Relaxed structures from a DFT study of C substituting for Si at the coincidence interface of tetragonal MoSi2(110) with Ru(0001)

They can include metastable forms and reference structures, such as a clean host or a free molecule. Learned potentials proposed many of the starting structures, and made any amorphous part.

A periodic cell (CMo42Ru76Si83), relaxed in r2SCAN with the first 40 atoms held:
202
Lattice="11.2827 3.9183 0 2.2264 11.755 0 -0.1415 0.4858 22.0889" pbc="T T T"
Ru 4.517 6.763 18.339
Ru 7.718 11.385 18.328
Ru 2.118 11.882 18.348
Ru 8.414 4.146 18.404
Ru 5.794 4.339 18.433
Ru 3.049 4.601 18.406
Ru 10.044 6.391 18.44
Ru 10.327 11.201 18.42
Ru 9.198 13.716 18.431
Ru 4.152 2.087 18.53
Ru 1.459 2.294 18.458
Ru 1.868 7.049 18.457
Ru 11.603 8.72 18.48
Ru 8.821 8.961 18.473
Ru 7.291 6.722 18.571
Ru 6.128 9.218 18.63
Ru 3.401 9.275 18.559
Ru 4.854 11.588 18.589
Ru 11.992 13.379 18.613
Si 0.218 2.161 20.59
Si 4.746 4.825 20.564
Si 9.343 4.796 20.554
Si 2.537 6.048 20.6
Si 4.74 10 20.601
Si 9.266 10.03 20.606
Si 9.257 12.56 20.561
Mo 2.497 3.477 20.746
Mo 4.809 7.426 20.72
Si 2.464 8.647 20.668
Si 7.117 8.63 20.689
Mo 2.495 11.251 20.725
Mo 6.958 11.342 20.727
Mo 11.532 11.267 20.733
Si 4.717 12.712 20.682
Si 4.84 2.19 20.785
Mo 7.038 3.479 20.784
Si 7.064 5.976 20.786
Mo 9.29 7.379 20.767
Si 11.446 14.008 20.783
Si 11.501 8.676 20.881
Si 3.801 6.255 0.839
Si 6.025 10.166 0.845
Si 3.757 11.457 0.85
Si 8.267 11.468 0.844
Si 1.529 2.326 0.874
Si 6.071 2.338 0.902
Si 3.787 3.632 0.863
Si 8.314 3.628 0.87
Mo 1.541 4.944 0.881
Mo 6.04 4.944 0.888
Mo 10.571 4.93 0.889
Si 8.315 6.244 0.886
Si 1.514 7.543 0.864
Si 10.529 7.536 0.919
Si 6.041 7.553 0.866
Mo 3.783 8.849 0.866
Mo 8.284 8.87 0.87
Si 10.551 10.166 0.862
Mo 6.01 12.781 0.874
Mo 10.539 12.756 0.879
Si 12.814 14.078 0.877
Si 0.4 1.658 3.137
Mo 2.667 2.977 3.139
Mo 7.186 2.975 3.142
Si 4.932 4.288 3.144
Si 9.454 4.286 3.139
Si 2.655 5.583 3.142
Si 7.164 5.581 3.134
Mo 4.915 6.893 3.137
Mo 9.43 6.896 3.142
Si 2.668 8.205 3.123
Si 7.178 8.21 3.127
Si 11.704 8.207 3.143
Si 4.898 9.498 3.126
Si 9.414 9.504 3.131
Mo 2.649 10.806 3.136
Mo 7.159 10.815 3.132
Mo 11.681 10.811 3.135
Si 4.908 12.123 3.136
Si 9.424 12.122 3.134
Si 7.14 13.419 3.139
Si 11.661 13.414 3.128
Si 1.553 2.326 5.411
Si 6.074 2.33 5.409
Si 3.784 3.62 5.411
Si 8.314 3.625 5.411
Mo 1.537 4.934 5.39
Mo 6.056 4.937 5.4
Mo 10.579 4.922 5.392
Si 3.797 6.24 5.392
Si 8.318 6.234 5.401
Si 1.52 7.537 5.394
Si 6.031 7.534 5.399
Si 10.557 7.534 5.417
Mo 3.786 8.848 5.394
Mo 8.298 8.854 5.381
Si 6.05 10.165 5.4
Si 10.571 10.161 5.399
Si 3.77 11.457 5.399
Si 8.279 11.458 5.396
Mo 6.031 12.77 5.393
Mo 10.549 12.768 5.387
Si 12.821 14.083 5.399
Mo 7.194 2.974 7.647
Mo 9.472 6.884 7.596
Si 7.234 8.184 7.616
Si 9.424 9.499 7.643
Mo 7.16 10.816 7.644
Mo 11.692 10.805 7.646
Si 11.66 13.416 7.63
Si 0.425 1.66 7.683
Mo 2.674 2.975 7.66
Si 4.938 4.277 7.665
Si 9.455 4.306 7.737
Si 2.641 5.564 7.692
Si 7.216 5.57 7.706
Mo 4.895 6.886 7.66
Si 2.659 8.195 7.674
Si 11.681 8.185 7.678
Si 4.921 9.503 7.66
Mo 2.669 10.795 7.658
Si 4.919 12.126 7.687
Si 9.419 12.117 7.662
Si 7.149 13.424 7.661
Si 6.077 7.609 9.683
Mo 8.294 8.878 9.837
Si 10.516 10.234 9.826
Mo 10.549 12.758 9.839
Si 8.389 13.99 9.841
Si 12.742 14.033 9.827
Mo 1.473 4.876 9.9
Mo 10.687 4.856 9.915
Mo 6.059 4.958 9.868
Si 10.354 7.485 9.924
Mo 3.808 8.834 9.893
Mo 6.035 12.824 9.903
Si 1.558 2.322 10.002
Si 3.85 3.681 9.956
Si 3.738 6.258 10.003
Si 6.081 10.169 10.036
Si 3.808 11.374 9.951
Si 8.26 11.421 10.043
Si 8.352 3.774 10.088
Si 1.537 7.489 10.063
C 7.192 6.672 10.916
Ru 5.549 2.888 11.988
Ru 11.41 7.026 11.992
Ru 2.856 3.056 12.052
Ru 4.369 5.29 12.15
Ru 8.728 7.329 12.089
Ru 10.248 9.537 12.071
Ru 2.101 10.251 12.101
Ru 3.631 12.512 12.07
Ru 7.203 5.03 12.164
Ru 5.864 7.611 12.155
Ru 3.205 7.732 12.226
Ru 7.501 9.878 12.176
Ru 4.796 10.062 12.17
Ru 11.752 11.913 12.191
Ru 9.131 12.111 12.208
Ru 10.573 14.29 12.192
Ru 9.831 4.853 12.26
Ru 1.727 5.569 12.279
Ru 6.369 12.215 12.279
Ru 4.193 2.11 14.244
Ru 1.47 2.317 14.248
Ru 10.032 6.463 14.238
Ru 11.56 8.694 14.236
Ru 8.817 8.895 14.242
Ru 10.376 11.132 14.232
Ru 9.13 13.71 14.248
Ru 8.456 4.154 14.335
Ru 5.768 4.376 14.261
Ru 2.993 4.558 14.266
Ru 7.29 6.675 14.28
Ru 4.554 6.843 14.252
Ru 1.809 7.09 14.345
Ru 6.081 9.133 14.256
Ru 3.365 9.342 14.278
Ru 7.65 11.382 14.332
Ru 4.892 11.611 14.284
Ru 2.174 11.806 14.256
Ru 11.943 13.467 14.254
Ru 2.889 2.997 16.343
Ru 9.896 4.876 16.299
Ru 4.447 5.233 16.287
Ru 11.772 11.879 16.345
Ru 9.099 12.106 16.278
Ru 5.595 2.789 16.366
Ru 7.164 5.12 16.383
Ru 1.702 5.481 16.374
Ru 11.454 7.128 16.37
Ru 8.727 7.34 16.353
Ru 5.977 7.559 16.389
Ru 3.266 7.774 16.352
Ru 10.248 9.582 16.369
Ru 7.507 9.776 16.369
Ru 4.789 10.014 16.373
Ru 2.065 10.225 16.381
Ru 6.315 12.285 16.38
Ru 3.598 12.485 16.353
Ru 10.633 14.303 16.369

A periodic cell (CMo42Ru76Si83), relaxed in r2SCAN with the first 40 atoms held:
202
Lattice="11.2827 3.9183 0 2.2264 11.755 0 -0.1415 0.4858 22.0889" pbc="T T T"
Ru 4.517 6.763 18.339
Ru 7.718 11.385 18.328
Ru 2.118 11.882 18.348
Ru 8.414 4.146 18.404
Ru 5.794 4.339 18.433
Ru 3.049 4.601 18.406
Ru 10.044 6.391 18.44
Ru 10.327 11.201 18.42
Ru 9.198 13.716 18.431
Ru 4.152 2.087 18.53
Ru 1.459 2.294 18.458
Ru 1.868 7.049 18.457
Ru 11.603 8.72 18.48
Ru 8.821 8.961 18.473
Ru 7.291 6.722 18.571
Ru 6.128 9.218 18.63
Ru 3.401 9.275 18.559
Ru 4.854 11.588 18.589
Ru 11.992 13.379 18.613
Si 0.218 2.161 20.59
Si 4.746 4.825 20.564
Si 9.343 4.796 20.554
Si 2.537 6.048 20.6
Si 4.74 10 20.601
Si 9.266 10.03 20.606
Si 9.257 12.56 20.561
Mo 2.497 3.477 20.746
Mo 4.809 7.426 20.72
Si 2.464 8.647 20.668
Si 7.117 8.63 20.689
Mo 2.495 11.251 20.725
Mo 6.958 11.342 20.727
Mo 11.532 11.267 20.733
Si 4.717 12.712 20.682
Si 4.84 2.19 20.785
Mo 7.038 3.479 20.784
Si 7.064 5.976 20.786
Mo 9.29 7.379 20.767
Si 11.446 14.008 20.783
Si 11.501 8.676 20.881
Si 3.792 6.242 0.837
Si 6.017 10.154 0.844
Si 8.258 11.454 0.847
Si 1.521 2.313 0.873
Si 6.063 2.325 0.903
Si 3.777 3.617 0.865
Si 8.304 3.614 0.873
Mo 1.531 4.93 0.886
Mo 6.031 4.931 0.89
Mo 10.56 4.917 0.894
Si 8.307 6.231 0.886
Si 1.502 7.529 0.867
Si 6.031 7.539 0.867
Si 10.519 7.522 0.92
Mo 3.772 8.835 0.87
Mo 8.275 8.856 0.875
Si 10.542 10.153 0.861
Si 3.748 11.444 0.852
Mo 10.529 12.743 0.881
Mo 6.002 12.767 0.879
Si 12.805 14.065 0.878
Si 0.384 1.633 3.137
Mo 7.17 2.948 3.149
Mo 2.65 2.951 3.146
Si 4.915 4.261 3.143
Si 9.438 4.26 3.141
Si 2.636 5.558 3.143
Si 7.147 5.553 3.136
Mo 4.899 6.868 3.138
Si 2.651 8.181 3.121
Si 7.163 8.187 3.125
Si 11.687 8.183 3.143
Si 4.88 9.475 3.126
Si 9.396 9.48 3.136
Mo 2.631 10.784 3.143
Mo 7.144 10.79 3.141
Mo 11.661 10.784 3.142
Si 4.892 12.099 3.14
Si 9.409 12.096 3.139
Si 7.122 13.393 3.145
Si 11.643 13.387 3.134
Mo 9.413 6.871 3.151
Si 1.53 2.289 5.416
Si 6.049 2.29 5.418
Si 3.76 3.582 5.416
Si 8.286 3.579 5.413
Mo 1.513 4.897 5.399
Mo 6.033 4.889 5.402
Mo 10.549 4.892 5.406
Si 3.774 6.204 5.384
Si 8.294 6.202 5.406
Si 1.499 7.504 5.383
Si 6.005 7.498 5.387
Si 10.527 7.497 5.412
Mo 3.757 8.814 5.395
Mo 8.277 8.812 5.395
Si 6.025 10.131 5.403
Si 10.54 10.122 5.421
Si 3.745 11.422 5.407
Si 8.255 11.42 5.408
Mo 6.007 12.737 5.408
Mo 10.524 12.731 5.403
Si 12.797 14.043 5.404
Mo 4.872 6.833 7.629
Si 7.154 8.154 7.606
Si 11.637 13.344 7.648
Si 0.393 1.619 7.701
Mo 2.636 2.94 7.683
Mo 7.179 2.907 7.693
Si 4.914 4.231 7.674
Si 9.439 4.227 7.698
Si 2.628 5.533 7.67
Si 7.153 5.522 7.675
Mo 9.418 6.817 7.662
Si 2.634 8.145 7.679
Si 11.65 8.132 7.657
Si 9.369 9.445 7.684
Si 4.888 9.454 7.656
Mo 11.624 10.728 7.659
Mo 2.634 10.755 7.671
Mo 7.122 10.775 7.657
Si 9.387 12.039 7.679
Si 4.886 12.084 7.701
Si 7.123 13.372 7.688
Si 6.045 7.456 9.725
Mo 1.451 4.924 9.847
Mo 8.149 8.726 9.839
C 11.237 10.447 9.754
Mo 6.038 4.896 9.88
Mo 10.596 4.856 9.903
Si 10.403 7.641 9.919
Mo 3.785 8.795 9.877
Mo 10.595 12.541 9.868
Mo 6.01 12.771 9.915
Si 8.387 13.853 9.91
Si 12.703 13.986 9.855
Si 1.534 2.313 10.03
Si 3.83 3.63 9.954
Si 8.302 3.637 10.034
Si 3.761 6.203 9.995
Si 8.292 6.152 10.039
Si 6.041 10.102 10.013
Si 3.771 11.324 9.968
Si 8.246 11.292 10.082
Si 1.663 7.477 10.263
Ru 10.383 9.712 11.465
Ru 1.416 0.783 12.02
Ru 5.597 2.872 12.028
Ru 11.452 7.114 11.978
Ru 2.893 3.083 12.068
Ru 8.768 7.357 12.132
Ru 5.976 7.578 12.13
Ru 2.139 10.271 12.086
Ru 7.25 5.087 12.2
Ru 4.429 5.304 12.169
Ru 3.262 7.75 12.248
Ru 7.564 9.869 12.155
Ru 4.832 10.062 12.152
Ru 9.123 12.14 12.196
Ru 10.614 14.313 12.157
Ru 9.858 4.897 12.295
Ru 1.753 5.565 12.288
Ru 11.785 11.957 12.271
Ru 6.398 12.227 12.293
Ru 4.211 2.126 14.25
Ru 1.484 2.339 14.242
Ru 7.314 6.692 14.24
Ru 11.546 8.738 14.219
Ru 6.104 9.148 14.24
Ru 10.373 11.138 14.243
Ru 2.193 11.821 14.246
Ru 9.162 13.729 14.249
Ru 8.462 4.166 14.337
Ru 5.792 4.389 14.28
Ru 3.017 4.575 14.264
Ru 10.066 6.507 14.252
Ru 4.592 6.86 14.255
Ru 8.87 8.938 14.262
Ru 3.39 9.362 14.274
Ru 7.672 11.393 14.33
Ru 4.9 11.624 14.271
Ru 11.975 13.504 14.272
Ru 1.831 7.1 14.35
Ru 2.9 3.006 16.341
Ru 9.905 4.889 16.288
Ru 4.458 5.247 16.279
Ru 8.734 7.352 16.348
Ru 11.784 11.888 16.347
Ru 9.106 12.115 16.281
Ru 5.607 2.795 16.367
Ru 7.178 5.137 16.387
Ru 1.708 5.487 16.374
Ru 11.468 7.147 16.371
Ru 5.996 7.566 16.379
Ru 3.28 7.784 16.355
Ru 10.261 9.595 16.375
Ru 7.519 9.785 16.356
Ru 4.8 10.027 16.37
Ru 2.083 10.237 16.385
Ru 6.321 12.289 16.376
Ru 3.607 12.496 16.35
Ru 10.649 14.315 16.379

A periodic cell (CMo42Ru76Si83), relaxed in r2SCAN with the first 40 atoms held:
202
Lattice="11.2827 3.9183 0 2.2264 11.755 0 -0.1415 0.4858 22.0889" pbc="T T T"
Ru 4.517 6.763 18.339
Ru 7.718 11.385 18.328
Ru 2.118 11.882 18.348
Ru 8.414 4.146 18.404
Ru 5.794 4.339 18.433
Ru 3.049 4.601 18.406
Ru 10.044 6.391 18.44
Ru 10.327 11.201 18.42
Ru 9.198 13.716 18.431
Ru 4.152 2.087 18.53
Ru 1.459 2.294 18.458
Ru 1.868 7.049 18.457
Ru 11.603 8.72 18.48
Ru 8.821 8.961 18.473
Ru 7.291 6.722 18.571
Ru 6.128 9.218 18.63
Ru 3.401 9.275 18.559
Ru 4.854 11.588 18.589
Ru 11.992 13.379 18.613
Si 0.218 2.161 20.59
Si 4.746 4.825 20.564
Si 9.343 4.796 20.554
Si 2.537 6.048 20.6
Si 4.74 10 20.601
Si 9.266 10.03 20.606
Si 9.257 12.56 20.561
Mo 2.497 3.477 20.746
Mo 4.809 7.426 20.72
Si 2.464 8.647 20.668
Si 7.117 8.63 20.689
Mo 2.495 11.251 20.725
Mo 6.958 11.342 20.727
Mo 11.532 11.267 20.733
Si 4.717 12.712 20.682
Si 4.84 2.19 20.785
Mo 7.038 3.479 20.784
Si 7.064 5.976 20.786
Mo 9.29 7.379 20.767
Si 11.446 14.008 20.783
Si 11.501 8.676 20.881
Si 3.792 6.256 0.84
Si 6.015 10.165 0.844
Si 8.256 11.466 0.846
Si 1.519 2.325 0.872
Si 6.061 2.338 0.902
Si 3.777 3.63 0.863
Si 8.302 3.628 0.871
Mo 1.53 4.943 0.886
Mo 6.03 4.944 0.891
Mo 10.559 4.93 0.893
Si 8.305 6.245 0.886
Si 1.502 7.542 0.865
Si 10.517 7.535 0.92
Si 6.03 7.552 0.866
Mo 3.772 8.849 0.871
Mo 8.273 8.868 0.876
Si 10.54 10.166 0.861
Si 3.747 11.456 0.852
Mo 6 12.78 0.879
Mo 10.529 12.756 0.883
Si 12.804 14.078 0.878
Si 0.38 1.656 3.136
Mo 2.646 2.975 3.143
Mo 7.166 2.975 3.148
Si 4.912 4.288 3.143
Si 9.435 4.285 3.14
Si 2.633 5.582 3.139
Si 7.143 5.582 3.137
Mo 4.897 6.893 3.141
Si 2.649 8.205 3.124
Si 7.16 8.21 3.132
Si 11.684 8.206 3.141
Si 4.879 9.497 3.128
Si 9.391 9.502 3.136
Mo 2.628 10.807 3.143
Mo 7.14 10.812 3.142
Mo 11.659 10.809 3.14
Si 4.889 12.121 3.138
Si 9.404 12.121 3.137
Si 7.119 13.417 3.141
Si 11.64 13.412 3.13
Mo 9.409 6.895 3.151
Si 1.524 2.321 5.408
Si 6.044 2.33 5.411
Si 3.753 3.616 5.41
Si 8.28 3.621 5.409
Mo 1.508 4.93 5.398
Mo 6.021 4.935 5.404
Mo 10.544 4.927 5.406
Si 3.763 6.239 5.373
Si 8.29 6.239 5.411
Si 1.489 7.536 5.39
Si 6.008 7.539 5.416
Si 10.523 7.531 5.412
Mo 3.757 8.843 5.399
Mo 8.272 8.846 5.402
Si 6.023 10.163 5.41
Si 10.539 10.16 5.4
Si 3.74 11.454 5.407
Si 8.251 11.454 5.407
Mo 6.001 12.768 5.403
Mo 10.516 12.77 5.397
Si 12.792 14.079 5.401
Mo 11.659 10.8 7.636
Si 11.623 13.408 7.643
Si 0.389 1.653 7.699
Mo 2.63 2.972 7.665
Mo 7.15 2.999 7.674
Si 4.897 4.279 7.656
Si 9.429 4.276 7.701
Si 2.61 5.568 7.69
Si 7.152 5.585 7.682
Mo 4.907 6.897 7.681
Mo 9.413 6.868 7.67
Si 2.619 8.191 7.653
Si 7.169 8.203 7.671
Si 11.652 8.188 7.659
Si 4.892 9.501 7.668
Si 9.38 9.497 7.657
Mo 2.631 10.79 7.671
Mo 7.123 10.812 7.659
Si 4.881 12.114 7.696
Si 9.384 12.115 7.671
Si 7.106 13.417 7.666
C 5.298 7.134 9.689
Mo 3.768 8.764 9.848
Si 10.472 10.253 9.832
Mo 10.504 12.757 9.843
Si 3.806 3.646 9.931
Mo 1.441 4.881 9.89
Mo 10.585 4.889 9.901
Mo 5.953 5.028 9.877
Si 10.436 7.589 9.929
Mo 8.321 8.883 9.878
Mo 5.99 12.799 9.904
Si 8.314 13.963 9.852
Si 12.7 14.037 9.86
Si 1.527 2.308 10.025
Si 8.252 6.236 10.032
Si 1.485 7.513 10.015
Si 6.071 10.07 10.035
Si 3.775 11.315 9.961
Si 8.265 3.699 10.063
Si 8.206 11.43 10.087
Si 3.566 6.204 10.224
Ru 6.036 7.549 11.469
Ru 5.591 2.888 12.017
Ru 2.893 3.069 12.049
Ru 11.446 7.047 11.99
Ru 3.662 12.494 12.023
Ru 8.737 7.326 12.137
Ru 10.285 9.541 12.076
Ru 4.817 10.037 12.129
Ru 2.138 10.246 12.102
Ru 7.226 5.046 12.197
Ru 4.467 5.292 12.235
Ru 3.262 7.743 12.246
Ru 7.534 9.837 12.194
Ru 11.795 11.914 12.183
Ru 9.16 12.105 12.223
Ru 10.592 14.304 12.186
Ru 9.86 4.871 12.299
Ru 1.783 5.564 12.28
Ru 6.41 12.213 12.276
Ru 4.213 2.113 14.242
Ru 7.289 6.694 14.233
Ru 11.584 8.701 14.241
Ru 6.089 9.104 14.249
Ru 10.408 11.135 14.238
Ru 2.196 11.807 14.247
Ru 1.49 2.321 14.252
Ru 8.464 4.155 14.337
Ru 5.805 4.378 14.293
Ru 3.007 4.552 14.266
Ru 10.059 6.478 14.254
Ru 4.621 6.88 14.258
Ru 1.834 7.098 14.334
Ru 8.841 8.907 14.269
Ru 3.404 9.346 14.278
Ru 7.671 11.378 14.327
Ru 4.912 11.606 14.26
Ru 11.963 13.47 14.255
Ru 9.154 13.703 14.254
Ru 2.905 2.993 16.349
Ru 9.905 4.876 16.291
Ru 4.458 5.244 16.274
Ru 8.727 7.342 16.348
Ru 11.79 11.883 16.346
Ru 9.112 12.102 16.281
Ru 3.611 12.484 16.346
Ru 5.606 2.787 16.368
Ru 7.176 5.135 16.39
Ru 1.715 5.487 16.374
Ru 11.472 7.131 16.376
Ru 5.998 7.558 16.384
Ru 3.282 7.779 16.357
Ru 10.264 9.586 16.377
Ru 7.512 9.774 16.359
Ru 4.803 10.02 16.37
Ru 2.079 10.225 16.377
Ru 6.323 12.284 16.379
Ru 10.648 14.303 16.374

A periodic cell (CMo42Ru76Si83), relaxed in r2SCAN with the first 40 atoms held:
202
Lattice="11.2827 3.9183 0 2.2264 11.755 0 -0.1415 0.4858 22.0889" pbc="T T T"
Ru 4.517 6.763 18.339
Ru 7.718 11.385 18.328
Ru 2.118 11.882 18.348
Ru 8.414 4.146 18.404
Ru 5.794 4.339 18.433
Ru 3.049 4.601 18.406
Ru 10.044 6.391 18.44
Ru 10.327 11.201 18.42
Ru 9.198 13.716 18.431
Ru 4.152 2.087 18.53
Ru 1.459 2.294 18.458
Ru 1.868 7.049 18.457
Ru 11.603 8.72 18.48
Ru 8.821 8.961 18.473
Ru 7.291 6.722 18.571
Ru 6.128 9.218 18.63
Ru 3.401 9.275 18.559
Ru 4.854 11.588 18.589
Ru 11.992 13.379 18.613
Si 0.218 2.161 20.59
Si 4.746 4.825 20.564
Si 9.343 4.796 20.554
Si 2.537 6.048 20.6
Si 4.74 10 20.601
Si 9.266 10.03 20.606
Si 9.257 12.56 20.561
Mo 2.497 3.477 20.746
Mo 4.809 7.426 20.72
Si 2.464 8.647 20.668
Si 7.117 8.63 20.689
Mo 2.495 11.251 20.725
Mo 6.958 11.342 20.727
Mo 11.532 11.267 20.733
Si 4.717 12.712 20.682
Si 4.84 2.19 20.785
Mo 7.038 3.479 20.784
Si 7.064 5.976 20.786
Mo 9.29 7.379 20.767
Si 11.446 14.008 20.783
Si 11.501 8.676 20.881
Si 3.795 6.265 0.84
Si 6.019 10.176 0.846
Si 8.261 11.477 0.845
Si 1.525 2.336 0.877
Si 6.066 2.348 0.904
Si 3.781 3.641 0.864
Si 8.309 3.638 0.871
Mo 10.566 4.941 0.892
Mo 1.535 4.952 0.883
Mo 6.035 4.954 0.89
Si 8.309 6.254 0.888
Si 10.523 7.546 0.921
Si 1.508 7.552 0.865
Si 6.035 7.562 0.866
Mo 3.777 8.859 0.867
Mo 8.279 8.879 0.872
Si 10.546 10.176 0.863
Si 3.751 11.467 0.852
Mo 6.005 12.79 0.877
Mo 10.534 12.765 0.881
Si 12.808 14.089 0.879
Si 0.392 1.677 3.139
Mo 2.655 2.995 3.145
Mo 7.177 2.993 3.143
Si 4.919 4.306 3.147
Si 9.443 4.303 3.144
Si 2.644 5.601 3.146
Si 7.153 5.598 3.137
Mo 4.903 6.913 3.136
Mo 9.42 6.914 3.147
Si 2.656 8.223 3.126
Si 7.168 8.229 3.127
Si 11.695 8.226 3.145
Si 4.885 9.518 3.125
Si 9.403 9.523 3.132
Mo 2.638 10.827 3.142
Mo 7.148 10.833 3.134
Mo 11.671 10.827 3.139
Si 4.898 12.143 3.142
Si 9.414 12.141 3.138
Si 7.129 13.438 3.142
Si 11.65 13.433 3.13
Si 1.542 2.352 5.418
Si 6.056 2.36 5.405
Si 3.774 3.647 5.429
Si 8.292 3.649 5.427
Mo 1.52 4.96 5.403
Mo 6.032 4.969 5.392
Mo 10.564 4.957 5.399
Si 3.782 6.267 5.397
Si 8.307 6.264 5.404
Si 1.504 7.564 5.4
Si 6.013 7.562 5.392
Si 10.541 7.559 5.411
Mo 3.767 8.876 5.396
Mo 8.289 8.876 5.387
Si 6.031 10.194 5.392
Si 10.555 10.19 5.403
Si 3.753 11.484 5.413
Si 8.264 11.486 5.401
Mo 6.02 12.801 5.407
Mo 10.536 12.787 5.388
Si 12.803 14.109 5.404
Mo 7.202 3.039 7.599
Mo 4.884 6.923 7.647
Si 7.186 8.236 7.612
Mo 7.143 10.832 7.641
Si 9.383 12.183 7.644
Si 11.631 13.448 7.647
Si 0.406 1.688 7.699
Mo 2.646 3.011 7.687
Si 4.947 4.296 7.708
Si 9.438 4.308 7.7
Si 2.635 5.6 7.697
Si 7.165 5.614 7.668
Mo 9.435 6.914 7.66
Si 2.634 8.232 7.678
Si 11.677 8.22 7.672
Si 4.899 9.53 7.664
Si 9.404 9.531 7.65
Mo 2.651 10.829 7.676
Mo 11.663 10.845 7.667
Si 4.913 12.164 7.7
Si 7.16 13.478 7.691
Si 6.056 7.609 9.735
Mo 1.481 4.917 9.904
Mo 10.598 4.913 9.902
Mo 6.027 5.072 9.894
Si 10.452 7.63 9.932
Mo 3.774 8.875 9.883
Mo 8.279 8.872 9.856
Si 10.526 10.299 9.871
Si 3.824 11.396 9.942
Si 8.258 11.38 9.898
Mo 6.101 12.837 9.888
Mo 10.388 12.819 9.856
Si 12.669 14.091 9.861
Si 1.554 2.336 10.028
Si 3.879 3.684 9.953
Si 8.189 3.68 10.026
Si 8.313 6.217 10.004
Si 3.734 6.306 10.007
Si 1.538 7.519 10.053
Si 6.055 10.189 10.057
C 8.332 13.199 10.457
Ru 5.553 2.764 11.792
Ru 11.445 7.029 11.984
Ru 3.628 12.478 12.05
Ru 2.879 3.04 12.065
Ru 4.407 5.267 12.143
Ru 5.953 7.494 12.136
Ru 10.254 9.511 12.058
Ru 2.108 10.225 12.104
Ru 7.215 5.022 12.189
Ru 8.724 7.269 12.153
Ru 3.22 7.716 12.216
Ru 7.503 9.848 12.181
Ru 4.797 10.01 12.18
Ru 11.749 11.898 12.158
Ru 9.099 12.096 12.182
Ru 10.611 14.301 12.187
Ru 9.831 4.855 12.289
Ru 1.748 5.546 12.29
Ru 6.353 12.185 12.298
Ru 4.224 2.106 14.231
Ru 1.487 2.308 14.245
Ru 7.295 6.652 14.248
Ru 4.564 6.835 14.242
Ru 11.566 8.686 14.241
Ru 6.088 9.103 14.248
Ru 10.391 11.11 14.245
Ru 2.177 11.793 14.241
Ru 8.449 4.132 14.338
Ru 5.77 4.339 14.259
Ru 3.008 4.541 14.262
Ru 10.052 6.46 14.257
Ru 1.815 7.082 14.34
Ru 8.832 8.9 14.265
Ru 3.373 9.321 14.282
Ru 7.657 11.362 14.329
Ru 4.886 11.584 14.279
Ru 11.953 13.441 14.255
Ru 9.152 13.688 14.251
Ru 2.903 2.986 16.34
Ru 9.897 4.865 16.288
Ru 4.453 5.228 16.274
Ru 9.101 12.091 16.278
Ru 3.601 12.477 16.349
Ru 5.604 2.781 16.366
Ru 7.165 5.113 16.381
Ru 1.711 5.475 16.373
Ru 11.468 7.121 16.373
Ru 8.724 7.332 16.353
Ru 5.982 7.543 16.382
Ru 3.269 7.763 16.356
Ru 10.254 9.574 16.38
Ru 7.505 9.77 16.363
Ru 4.792 10.005 16.372
Ru 2.069 10.221 16.379
Ru 11.78 11.871 16.35
Ru 6.316 12.277 16.378
Ru 10.644 14.295 16.376
